DFT results

We ran HSE06 on an N dangling bond (backed by two Si) with added F near the interface of Si3N4 on Si(001) (4.1 Å into the amorphous Si3N4 from interface 2) (remark: one site in one model; the site was built around H, so may be tight; a lower structure may be missing; not checked against measurements) and found that its ΔE_pass (molecular F2 reference, EF at Si midgap, negative if exothermic) is -0.04 eV and its energy change on passivation by HF, giving off 1/2 H2, with the Fermi level at the centre of the silicon band gap (negative if energy is released) is 2.87 eV.
When an Al atom (bonded to 5 O at 1.81 to 1.98 Å and 1 F at 2.10 Å; bonded to the added F; 1.8 Å into the amorphous Al2O3 from the interface at the Ga face (0001) of Al0.25Ga0.75N) at an O vacancy with added F (charge +1; 0.8 Å into the amorphous Al2O3 from the interface at the Ga face (0001) of Al0.25Ga0.75N) in a stack of Al0.25Ga0.75N(0001) with an overlayer of Al2O3 is calculated with HSE06 ΔSCF (remark: atoms' shifts narrowly missed their lab check; one small model of the interface; the glass has partly ordered; the frozen core made Al's shifts 12% off in test molecules), the EB(Al 2p, with defect) − EB(Al 2p, same atom without defect) is 0.92 eV.
When an O atom (bonded to 1 In and 2 Ga; 2.58 Å from the defect) at interstitial H (charge -1; as a hydroxyl; nearest metals In at 2.5 Å, In at 2.5 Å, Ga at 2.5 Å, Ga at 2.6 Å and In at 2.6 Å) in amorphous ternary oxide containing indium and gallium in a mole ratio of 1 to 2 is calculated with HSE06 on r2SCAN geometries (remark: such values missed their lab check; a learned potential made the glass; metals trap two of the electrons, and in HSE06 such forms are almost never as stable as charge +1), the C_Q(¹⁷O) is 5.33 MHz.
When the Rh(111) surface carrying 8.0 adsorbed fluorine atoms per nm², with no termination before adsorption (in-plane supercell area: 0.75 nm2) is calculated with RPBE//r2SCAN+rVV10 (remark: r2SCAN+rVV10 missed its lab check on level shifts; r2SCAN+rVV10's magnetism here may be an artefact), the surface work function is 6.81 eV and the work function change upon surface modification is 1.82 eV.
When HfO2 (polar orthorhombic Pca2₁) doped with Sc on 6.25% of the cation sublattice and charge-balanced by vacancies on 1.56% of O sites ((001)-oriented film at +1% epitaxial strain, biaxial, one Hf30Sc2O63 special quasirandom structure, uniform switching through the Pbcm phase, oxygen ions passing through the cation planes) is calculated with r2SCAN+rVV10 (remark: this method missed its lab check; real films switch at far lower fields), the forward intrinsic coercive field (maximum-slope estimate from the switching path) is 18.1 MV/cm and the intrinsic Ec from the steepest slope of the path (backward) is 17.9 MV/cm.
When the acid dissociation [WO2(C2H3O2)(OH)(H2O)2] ⇌ [WO2(C2H3O2)(OH)2(H2O)]⁻ + H⁺ in water (ligand, in any protonation state: acetate) is calculated with ωB97M-V/SMD//B3LYP-D4 with no outer waters and a literature proton hydration energy (remark: this method missed its lab check; the method's mean absolute error on like measurements is 4.1 log units), the acid ionization constant (pK_a) at 25 °C is -0.8 and the ΔrG° at 25 °C is -4.5 kJ mol⁻¹.
When Ti at the Rh(111)/N-terminated wurtzite AlN(000-1) coincidence interface (A = 0.75 nm² per solute, coincidence lattice of 4:3 surface meshes, azimuthal rotation 30°, AlN strained by -0.1% and -0.1%) is calculated with GGA-PBEsol (remark: the same calculation in r2SCAN missed its lab check; an idealized interface, with no sites tried inside the AlN), the Rice-Wang embrittlement energy per solute atom, signed negative for embrittlers and positive for cohesion enhancers, solute ending up on the Rh fracture surface is 0.70 eV.
When aqueous acid attack by H3O⁺ on cluster-modeled InP (In(OH)2(H2O)-PH2) with hydrolytic In-P bond rupture (reactants plus 3 explicit H2O, etchant conc. 1 M, hydrolysis route) is calculated with r2SCAN-D4/SMD//B3LYP-D4 (remark: this method missed its lab check; includes the metal's uptake of water; the metal may hold too few waters), the Gibbs energy of TS1 with respect to the separated reactants at 25 °C, step with 3 H transfers is 32.6 kJ mol⁻¹, the relative Gibbs free energy of the intermediate at 25 °C (bond not yet cleaved, nothing new on the metal centre apart from water, separated reactants = 0) is -17.0 kJ mol⁻¹ and the relative Gibbs energy of the post-reaction complex (25 °C, separated reactants as zero) is -14.7 kJ mol⁻¹.
We ran rev-vdW-DF2 on the band of the bend of OH bonded to Ga and In (mixed with the antisymmetric deformation of SiH3 bonded to O; umbrella of SiH3 bonded to O; the higher in wavenumber of 2 such; one mode per cell) at the reacting site after the step O-H* + SiH3(NiPr2) → O-SiH3* + HNiPr2 on amorphous InGaZnO4 slab bearing 6.9 OH per square nanometer of surface (slab model with a cell area of 1.2 nm²) (remark: such values missed their lab check in r2SCAN+rVV10; one small patch, and a learned potential made the glass; the product may have lower forms) and found that its harmonic frequency is 977 cm⁻¹.
We ran HSE06 at r2SCAN's lattice on N on O's site next to a vacancy of Y in cubic Y2O3 (space group Ia-3) (charge 0, C1 symmetry, local vibrational mode: the only one, mainly a stretch of O-N) (remark: its lab check passed, but had no case like this) and found that its harmonic vibrational frequency is 1521 cm⁻¹.
When the band of the antisymmetric Si-N stretch of N bonded to three Si (mixed with the skeletal bend at Si bonded to four N and Si; one mode per cell) at the reacting site after the step N-H* + SiMe3(NMe2) → N-SiMe3* + HNMe2 on a-Si3N4 surface (4.3 NH2 nm⁻², 4.3 NH nm⁻²) (slab model with a cell area of 1.2 nm²) is calculated with r2SCAN+rVV10 (remark: such values missed their lab check in r2SCAN+rVV10; one small patch, and a learned potential made the glass; the product may have lower forms), the harmonic frequency is 1092 cm⁻¹ and the vibrational wavenumber in the harmonic approximation with hydrogen exchanged for deuterium is 1092 cm⁻¹.
We ran r2SCAN ΔSCF on r2SCAN+rVV10 geometries on an N atom (in a molecule with no bond to the surface; bonded to 2 C and Ta; N-C 1.44 to 1.45 Å, N-Ta 2.04 Å; one of 4 alike) of intact adsorbed Ta(NMe2)5 on pristine NiAl(110) (θ = 1.08 nm⁻²) (remark: its lab check passed, but had no case like this; the hole is probably overscreened in this small cell) and found that its N 1s core-level binding energy relative to EF (calibrated against one experimental peak) is 397.55 eV.
We ran DD-RSH-CAM on Rh on Ga's site in Ga3AlP4 (space group P-43m) (an ordered alloy) (remark: less sure for a partly filled d or f shell; a charge may not be stable; a lower state may be missing) and found that its trap level Et − Ev (+1/+2) is 0.10 eV and its trap depth Ec − Et (+1/+2) is 2.28 eV.
We ran r²SCAN on Se-doped InGaZnO4 (R3m, 11.1% of Ga sites substituted, 1.4×10²¹ cm⁻³) (crystal with Ga and Zn in separate layers, periodic array of neutral dopants, at the undoped r2SCAN lattice, second-lowest competing form, site symmetry 1) (remark: not checked against measurements) and found that its energy relative to the preferred form with site symmetry m is 0.26 eV, its average Se nearest-neighbor distance is 2.092 angstrom, its shortest nearest-neighbour bond length at the selenium atom is 1.951 angstrom, its largest first-shell Se–neighbor separation is 2.477 angstrom and its Se off-center displacement is 0.45 angstrom.
We ran r2SCAN+rVV10 on the ligand transfer F* + HCl → Cl* + HF, which hands Cl to the added Ga atom (originally bonded to 6 F) on GaF3(01-12) surface with one added formula unit of GaF3 (in-plane supercell area: 2.01 nm2) (remark: not checked against measurements; a surface atom is also pulled from its site) and found that its energy of reaction from the isolated reactants to the adsorbed products, without desorption is -1.33 eV.
We ran r²SCAN on Ce on Ga's site in GaAl7N8 (space group Cm) (an ordered alloy) and found that its Bader charge on Ce for defect charge state q = +1 is 2.04 e and its Bader charge on Ce for defect charge state q = 0 is 1.76 e.